Calculated properties

crystal	symmetry	functional	result
CaCl6NaPu	P-31c, #163	HSE06	calculated lowest direct bandgap 3.69 eV
Ca6CuAg3	P21/m	r²SCAN	copper 3d occupation number per atom 9.9; barycentre of the filled part of the Cu 3d band referenced to the Fermi energy -2.87 eV; silver 4d occupation number per atom 9.9; barycentre of the filled part of the Ag 4d band referenced to the Fermi energy -5.18 eV
Sr8ZnIn2	C2/m	r²SCAN	calculated E_g 0.0 eV
LiCeSn2Br8	P2/m	r2SCAN+U	average QTAIM atomic volume of Li 4.3 Å³; average QTAIM atomic volume of Ce 21.5 Å³; average QTAIM atomic volume of Sn 24.0 Å³; average QTAIM atomic volume of Br 41.3 Å³
alluaudite-like Co3H2NaO12P3	-	HSE06	maximum absolute site-projected moment within Co spheres 2.68 Bohr magnetons
Mg5Bi	Pmmn	r²SCAN	principal EFG component V_zz at the Bi site 15.8 ×10²¹ V/m²; electric field gradient asymmetry η at the bismuth nucleus 0.44; abs(C_Q) for Bi 161 MHz; highest ν_NQR(Bi) 26.5 MHz
K3NbS4	Pnma, #62	r2SCAN+rVV10	E_form -1.5 eV atom⁻¹
Fe3W	P4/mmm, #123	r²SCAN	bare plasma frequency ω_pl 4.89 eV; root-mean-square Fermi velocity 4.73 ×10⁵ m/s; interconnect figure of merit ρλ 10.6 ×10⁻¹⁶ Ω m²; lowest plasma frequency ω_p 4.88 eV; maximum Drude plasma frequency 4.89 eV; product of resistivity and electron mean free path along the most favourable axis 10.4 ×10⁻¹⁶ Ω m²
F5O2Ru	Immm, #71	r2SCAN+rVV10	electronic density of states at the Fermi level N(E_F) 0.34 per eV per atom
Sc2Se4Ti	C2/m, #12	r²SCAN	closest Ti–Se contact distance 2.64 Å; closest Sc–Se contact distance 2.66 Å
silver niobate (AgNbO3)	R3c, #161	r²SCAN	closest Nb–O contact distance 1.89 Å; closest Ag–O contact distance 2.42 Å
CdHg2Rb2Se4	C2/m, #12	r2SCAN+rVV10	rubidium 4p occupation number per atom 6.0; barycentre of the filled part of the Rb 4p band referenced to the valence band edge E_v -10.90 eV; mercury 5d occupation number per atom 10; barycentre of the filled part of the Hg 5d band referenced to the valence band edge E_v -6.56 eV; cadmium 4d occupation number per atom 10; barycentre of the filled part of the Cd 4d band referenced to the valence band edge E_v -8.28 eV